DFT results

Compound, Symmetry, System, Functional, Remark, Ionization energy [eV]
CuGaSSe (010) surface, #9, t_film = 3.8 Å, HSE, -, 6.34
BiSb3Te3Se3, -, atomically thin sheet, r²SCAN, -, 5.17
ZrSn2S6, #12, "atomically thin sheet, number of layers: 2", r2SCAN+D3(BJ), -, 6.94
Fe2SbAsS2 (010) surface, #7, t_film = 5.8 Å, DFT-LDA, doubtful, 4.86
ordered Ga0.5Al0.5N (11-20) surface, #156, t_film = 4.7 Å, vdW-DF, -, 5.49
MgZnO2, P3m1, "(11-20) surface, 9.9 Å film", DFT-LDA, -, 6.08
ZnSnN2, R3m, "(11-20) surface, 6.8 Å film", DFT-LDA, -, 5.38
YSc4N5 (110) surface, #139, t_film = 4.6 Å, PW91, -, 2.76
Li2ClF (110) surface, #123, t_film = 7.1 Å, AM05, -, 7.14
MoSSe, -, "substitutional Cl on the Se site (ClSe) in a sheet, doped with 12.5% chlorine", HSE, -, 5.03
Si2CGe (11-20) surface, #156, t_film = 8.6 Å, r²SCAN, -, 4.80
ordered In0.75Ga0.25P (11-20) surface, #160, t_film = 8.2 Å, GGA-PBEsol, -, 5.29